Computed values

Within HSE06 on r2SCAN geometries, a Zn atom (neighbours O at 1.88, 1.91, 1.95 and 2.32 Å; nearest metal Ga at 2.95 Å; 4.86 Å from the defect) at an O vacancy holding one H (charge 0; as H on metal; the missing O was bonded to 1 Ga and 3 Zn; nearest metals Ga at 1.8 Å, Zn at 2.0 Å, Zn at 2.0 Å, Zn at 2.6 Å and In at 3.3 Å) in a-InGaZnO (In:Ga:Zn = 1:3:6) (remark: not checked against measurements; a learned potential made the glass; the isotropic part lacks core polarization; this form is never the stable one in HSE06) is found to have an A_iso(⁶⁷Zn) of 8.0 MHz, a ⁶⁷Zn hyperfine tensor eigenvalue closest to zero of 7.6 MHz, a principal ⁶⁷Zn hyperfine coupling constant of intermediate magnitude of 7.7 MHz and a principal ⁶⁷Zn hyperfine coupling constant of largest magnitude of 8.6 MHz.

A Zn atom (neighbours O at 1.89 and 1.95 Å; nearest metal Ga at 3.13 Å; 1.92 Å from the defect) with the most spin in its sphere at an O vacancy (charge +1; the missing O was bonded to 2 In and 1 Zn; nearest metals Zn at 1.9 Å, In at 2.3 Å, In at 2.5 Å, Ga at 3.1 Å and Ga at 3.8 Å) in low-density a-InGaZnO₄ (ρ = 5.24 g/cm³) was studied in LAK on r2SCAN geometries (remark: not checked against measurements; a learned potential made the glass; the isotropic part lacks core polarization; this form is never the stable one in HSE06), where its A_iso(⁶⁷Zn) equals 552 MHz, its ⁶⁷Zn hyperfine tensor eigenvalue closest to zero equals 543 MHz, its principal ⁶⁷Zn hyperfine coupling constant of intermediate magnitude equals 543 MHz and its principal ⁶⁷Zn hyperfine coupling constant of largest magnitude equals 571 MHz.

A Zn atom (neighbours O at 1.89, 1.95, 1.97 and 2.08 Å; nearest metal Ga at 3.04 Å; 4.85 Å from the defect) at an O vacancy (charge +1; the missing O was bonded to 2 Ga and 2 Zn; nearest metals Ga at 1.7 Å, Zn at 2.4 Å, Zn at 2.7 Å, Ga at 2.9 Å and Zn at 3.3 Å) in amorphous Ga-Zn mixed oxide with a molar Ga-to-Zn ratio of 1:2 was studied in r²SCAN (remark: not checked against measurements; a learned potential made the glass; it may ionize in a larger cell; the isotropic part lacks core polarization; this form is never the stable one in HSE06), where its A_iso(⁶⁷Zn) equals 12.3 MHz, its ⁶⁷Zn hyperfine tensor eigenvalue closest to zero equals 11.5 MHz, its principal ⁶⁷Zn hyperfine coupling constant of intermediate magnitude equals 12.1 MHz and its principal ⁶⁷Zn hyperfine coupling constant of largest magnitude equals 13.3 MHz.

Within HSE06 on r2SCAN geometries, a Zn atom (neighbours O at 1.94, 1.97, 2.03 and 2.24 Å; nearest metal Zn at 2.75 Å; 2.28 Å from the defect) at an O vacancy (charge +1; the missing O was bonded to 2 In and 2 Zn; nearest metals In at 1.8 Å, Zn at 2.3 Å, In at 2.6 Å, Zn at 3.2 Å and Zn at 3.3 Å) in amorphous In-Zn oxide (In:Zn = 1:3) (remark: not checked against measurements; a learned potential made the glass; it may ionize in a larger cell; the isotropic part lacks core polarization; this form is never the stable one in HSE06) is found to have an A_iso(⁶⁷Zn) of 18.2 MHz, a ⁶⁷Zn hyperfine tensor eigenvalue closest to zero of 16.1 MHz, a principal ⁶⁷Zn hyperfine coupling constant of intermediate magnitude of 17.2 MHz and a principal ⁶⁷Zn hyperfine coupling constant of largest magnitude of 21.2 MHz.

Within HSE06 on r2SCAN geometries, a Zn atom (neighbours O at 1.89, 1.95 and 2.01 Å; nearest metal Ga at 2.62 Å; 2.51 Å from the defect) at an O vacancy holding one H (charge 0; as H on metal; the missing O was bonded to 2 Ga and 1 Zn; nearest metals Ga at 1.6 Å, Ga at 1.9 Å, Zn at 2.5 Å, Zn at 3.0 Å and Zn at 3.3 Å) in amorphous Ga-Zn mixed oxide with a molar Ga-to-Zn ratio of 1:1 (remark: not checked against measurements; a learned potential made the glass; the isotropic part lacks core polarization; this form is never the stable one in HSE06) is found to have an A_iso(⁶⁷Zn) of 117 MHz, a ⁶⁷Zn hyperfine tensor eigenvalue closest to zero of 105 MHz, a principal ⁶⁷Zn hyperfine coupling constant of intermediate magnitude of 107 MHz and a principal ⁶⁷Zn hyperfine coupling constant of largest magnitude of 140 MHz.

A Zn atom (neighbours O at 1.82, 1.87 and 2.02 Å; nearest metal Ga at 2.86 Å; 2.08 Å from the defect) at an O vacancy holding one H (charge 0; as H on metal; the missing O was bonded to 1 Ga and 3 Zn; nearest metals Ga at 1.7 Å, Zn at 2.1 Å, Zn at 2.1 Å, Zn at 2.5 Å and Ga at 3.2 Å) in amorphous Ga-Zn mixed oxide with a molar Ga-to-Zn ratio of 1:5 was studied in r²SCAN (remark: not checked against measurements; a learned potential made the glass; the isotropic part lacks core polarization; this form is never the stable one in HSE06), where its A_iso(⁶⁷Zn) equals -9.1 MHz, its ⁶⁷Zn hyperfine tensor eigenvalue closest to zero equals -3.2 MHz, its principal ⁶⁷Zn hyperfine coupling constant of intermediate magnitude equals -10.0 MHz and its principal ⁶⁷Zn hyperfine coupling constant of largest magnitude equals -14.0 MHz.

Within LAK on r2SCAN geometries, a Zn atom (neighbours O at 1.94, 1.97 and 2.00 Å; nearest metal Zn at 2.95 Å; 1.91 Å from the defect) with the most spin in its sphere at an O vacancy (charge +1; the missing O was bonded to 4 Zn; nearest metals Zn at 1.8 Å, Zn at 1.9 Å, Zn at 2.0 Å, Zn at 3.0 Å and Zn at 3.3 Å) in amorphous In-Ga-Zn oxide (In:Ga:Zn = 1:1:4) (remark: not checked against measurements; a learned potential made the glass; it may ionize in a larger cell; the isotropic part lacks core polarization; this form is never the stable one in HSE06) is found to have an A_iso(⁶⁷Zn) of 441 MHz, a ⁶⁷Zn hyperfine tensor eigenvalue closest to zero of 431 MHz, a principal ⁶⁷Zn hyperfine coupling constant of intermediate magnitude of 432 MHz and a principal ⁶⁷Zn hyperfine coupling constant of largest magnitude of 460 MHz.

A Zn atom (neighbours O at 1.97, 1.98, 2.03 and 2.11 Å; nearest metal Zn at 2.90 Å; 3.22 Å from the defect) at interstitial H (charge 0; as H on metal; nearest metals Zn at 1.8 Å, Zn at 1.8 Å, In at 3.0 Å, In at 3.1 Å and Zn at 3.2 Å) in amorphous In-Zn mixed oxide with a molar In-to-Zn ratio of 1:2 was studied in LAK on r2SCAN geometries (remark: a learned potential made the glass; the structure isn't a minimum in HSE06; the isotropic part lacks core polarization; this form is never the stable one in HSE06), where its A_iso(⁶⁷Zn) equals -7.3 MHz, its ⁶⁷Zn hyperfine tensor eigenvalue closest to zero equals -6.4 MHz, its principal ⁶⁷Zn hyperfine coupling constant of intermediate magnitude equals -7.2 MHz and its principal ⁶⁷Zn hyperfine coupling constant of largest magnitude equals -8.2 MHz.